Calculated properties

Q: What does RPBE//r²SCAN+rVV10 give for the etch step F2(g) → F (on a further Si) + F (on its neighbour Si and the site's own Ge), with the surface's Si-Ge (the named bond) parted (the first reaction of F2 near the Ge-Si back bond of (*Si)2(*SiF)GeF; Ge in place of the reacting Si atom) on Si(100)-(2×1), with one F on each dimer atom (1.18 nm² cell) (remark: r2SCAN+rVV10 missed its lab check on barriers; another bond may react more easily)?
A: The activation energy from the adsorbed state is 0.11 eV, the apparent activation barrier relative to the separated reactants is 0.36 eV, the reverse reaction barrier is 5.00 eV and the overall activation energy, taken as the largest climb from any state to a later one is 0.36 eV.

Q: What does optB88-vdW//r²SCAN+rVV10 give for the reaction O-H* + SiH(NMe2)3 → O-SiH(NMe2)2* + HNMe2 (SiH(NMe2)3 = tris(dimethylamino)silane) on methylated amorphous SiO2 (a model of SiOCH), with 2.8 Si-CH3 and 1.4 OH per nm² (1.45 nm² cell) (remark: r2SCAN+rVV10 missed its lab check on barriers; a higher saddle may lie on the way; one patch of a glass that a learned potential made; the slab may have a lower form)?
A: The activation barrier from the adsorbed state is 0.46 eV and the ΔE_TS (vs. separated reactants) is -0.60 eV.